Computed values

When orthorhombic Li₃Rh₆SiGe₂ in Immm, #71 is calculated with DFT (PBEsol), the polycrystalline P-wave velocity is 6.097 km/s, the isotropic aggregate VS is 3.437 km/s and the elastic-constant Debye temperature TD is 494.7 K.
We ran DFT (PBEsol) on orthorhombic Sc₂ZnAl₃ in Pmm2, #25 and found that its polycrystalline P-wave velocity is 7.056 km/s, its isotropic aggregate VS is 4.400 km/s and its elastic-constant Debye temperature TD is 554.7 K.
When orthorhombic Al₃B₂As₅ in Imm2, #44 is calculated with DFT (PBEsol), the polycrystalline P-wave velocity is 6.208 km/s, the isotropic aggregate VS is 3.645 km/s and the elastic-constant Debye temperature TD is 452.6 K.
When monoclinic PtCuZn₄ in C2/m, #12 is calculated with DFT (PBEsol), the polycrystalline P-wave velocity is 4.306 km/s, the isotropic aggregate VS is 1.969 km/s and the elastic-constant Debye temperature TD is 278.3 K.
We ran PET-OMat-S (machine-learned potential) on cubic Pt₇Ag in Fm3̄m, #225 and found that its polycrystalline P-wave velocity is 3.916 km/s, its isotropic aggregate VS is 1.691 km/s and its elastic-constant Debye temperature TD is 226.9 K.
When tetragonal Ti₄Ni₄In₂BiSb in I4̄, #82 is calculated with HISS, the polycrystalline P-wave velocity is 5.449 km/s, the isotropic aggregate VS is 3.001 km/s and the elastic-constant Debye temperature TD is 386.9 K.
When cubic MgVFe₄ in F4̄3m, #216 is calculated with PET-OMat-S (machine-learned potential), the polycrystalline P-wave velocity is 5.575 km/s, the isotropic aggregate VS is 3.516 km/s and the elastic-constant Debye temperature TD is 493.8 K.
When cubic Lu₆AlGaN₂ in Fm3̄m, #225 is calculated with PET-OMat-S (machine-learned potential), the polycrystalline P-wave velocity is 4.402 km/s, the isotropic aggregate VS is 2.706 km/s and the elastic-constant Debye temperature TD is 329.0 K.
When orthorhombic EuScZn₄ in Pmmm, #47 is calculated with r2SCAN meta-GGA, the polycrystalline P-wave velocity is 3.987 km/s, the isotropic aggregate VS is 2.265 km/s and the elastic-constant Debye temperature TD is 279.8 K.
We ran PET-OMat-S (machine-learned potential) on HfPtCu4 in F-43m and found that its polycrystalline P-wave velocity is 4.383 km/s, its isotropic aggregate VS is 2.217 km/s and its elastic-constant Debye temperature TD is 310.6 K.
We ran SevenNet-l3i5 (machine-learned potential) on cubic MgGdCu₂ in Fm3̄m, #225 and found that its polycrystalline P-wave velocity is 3.794 km/s, its isotropic aggregate VS is 1.860 km/s and its elastic-constant Debye temperature TD is 234.7 K.
We ran DFT (PBEsol) on tetragonal TiCoAl₂ in P4/mmm, #123 and found that its polycrystalline P-wave velocity is 7.106 km/s, its isotropic aggregate VS is 4.039 km/s and its elastic-constant Debye temperature TD is 559.3 K.
When Hf3Ni2IrCu3Al3 in Imm2 is calculated with DFT (PBEsol), the polycrystalline P-wave velocity is 4.622 km/s, the isotropic aggregate VS is 2.060 km/s and the elastic-constant Debye temperature TD is 284.6 K.
We ran DFT (PBEsol) on TiV2C2 in Immm and found that its polycrystalline P-wave velocity is 8.841 km/s, its isotropic aggregate VS is 5.294 km/s and its elastic-constant Debye temperature TD is 788.3 K.
When tetragonal Ta₄RhAu₃ in I4/mmm, #139 is calculated with HSE06 hybrid DFT, the polycrystalline P-wave velocity is 4.502 km/s, the isotropic aggregate VS is 2.375 km/s and the elastic-constant Debye temperature TD is 309.3 K.
When MgZrCu4 in F-43m is calculated with EAM (force field), the polycrystalline P-wave velocity is 4.873 km/s, the isotropic aggregate VS is 2.483 km/s and the elastic-constant Debye temperature TD is 339.5 K.
We ran DFT (PBEsol) on tetragonal Ti₆Zn₂AlIn₃ in I4mm, #107 and found that its polycrystalline P-wave velocity is 5.484 km/s, its isotropic aggregate VS is 3.044 km/s and its elastic-constant Debye temperature TD is 394.3 K.
We ran vdW-DF3-opt2 on VMo2Mn in F-43m and found that its polycrystalline P-wave velocity is 6.734 km/s, its isotropic aggregate VS is 3.594 km/s and its elastic-constant Debye temperature TD is 500.4 K.
When cubic Cs₂KRhH₆ in Fm3̄m, #225 is calculated with MACE-MPA-0 (machine-learned potential), the polycrystalline P-wave velocity is 3.390 km/s, the isotropic aggregate VS is 1.767 km/s and the elastic-constant Debye temperature TD is 228.0 K.
We ran PET-OMAD-S (machine-learned potential) on L12 AgCu3 in Pm-3m and found that its polycrystalline P-wave velocity is 4.637 km/s, its isotropic aggregate VS is 2.208 km/s and its elastic-constant Debye temperature TD is 317.0 K.
When orthorhombic InGaAl₃As₅ in Imm2, #44 is calculated with r2SCAN meta-GGA, the polycrystalline P-wave velocity is 5.341 km/s, the isotropic aggregate VS is 3.056 km/s and the elastic-constant Debye temperature TD is 351.0 K.
We ran HISS on monoclinic BaSr₅S₂Se₄ in C2/m, #12 and found that its polycrystalline P-wave velocity is 4.479 km/s, its isotropic aggregate VS is 2.640 km/s and its elastic-constant Debye temperature TD is 278.9 K.
When cubic La₄As in Pm3̄m, #221 is calculated with SevenNet-0 (machine-learned potential), the polycrystalline P-wave velocity is 3.139 km/s, the isotropic aggregate VS is 1.370 km/s and the elastic-constant Debye temperature TD is 134.0 K.
When LaY3Rh4 in Cm is calculated with DFT (PBEsol), the polycrystalline P-wave velocity is 4.098 km/s, the isotropic aggregate VS is 1.852 km/s and the elastic-constant Debye temperature TD is 225.5 K.
We ran r2SCAN meta-GGA on cubic Ti₆PdIn in Pm3̄, #200 and found that its polycrystalline P-wave velocity is 5.723 km/s, its isotropic aggregate VS is 3.006 km/s and its elastic-constant Debye temperature TD is 389.7 K.
When orthorhombic V₅Si in Cmmm, #65 is calculated with DFT (PBEsol), the polycrystalline P-wave velocity is 6.841 km/s, the isotropic aggregate VS is 3.196 km/s and the elastic-constant Debye temperature TD is 458.4 K.
We ran r2SCAN meta-GGA on MnGa12 in Im-3 (remark: doubtful) and found that its polycrystalline P-wave velocity is 3.550 km/s, its isotropic aggregate VS is 1.767 km/s and its elastic-constant Debye temperature TD is 229.7 K.
We ran DFT (PBEsol) on cubic NaCdBi in F4̄3m, #216 and found that its polycrystalline P-wave velocity is 2.795 km/s, its isotropic aggregate VS is 1.479 km/s and its elastic-constant Debye temperature TD is 159.7 K.
We ran DFT (PBEsol) on Sr2Mg2Ag4Al3In in Cm and found that its polycrystalline P-wave velocity is 4.220 km/s, its isotropic aggregate VS is 2.345 km/s and its elastic-constant Debye temperature TD is 275.6 K.
We ran rVV10 on monoclinic Cd₅HgS₄Se₂ in C2, #5 and found that its polycrystalline P-wave velocity is 3.101 km/s, its isotropic aggregate VS is 1.704 km/s and its elastic-constant Debye temperature TD is 195.6 K.
When MoWO6 in P-1 is calculated with r2SCAN meta-GGA, the polycrystalline P-wave velocity is 4.083 km/s, the isotropic aggregate VS is 2.661 km/s and the elastic-constant Debye temperature TD is 367.4 K.
When cubic Ba₂TiFeO₆ in Fm3̄m, #225 is calculated with PET-OMat-S (machine-learned potential), the polycrystalline P-wave velocity is 6.190 km/s, the isotropic aggregate VS is 3.469 km/s and the elastic-constant Debye temperature TD is 484.7 K.